DFT results

rev-vdW-DF2 gives trigonal WMo3S2Se6 (P3m1) an onset of strong absorption (10 per μm) of 1.718 eV, a reflectance at 589 nm of 46.40 %, a refractive index at 589 nm of 5.029, an extinction coefficient at 589 nm of 1.088, a refractive index at 193 nm of 1.462 and an extinction coefficient at 193 nm of 2.139.
PBEsol gives orthorhombic TeSeO4 (Ima2) a mean electron effective mass of 0.46 m_e.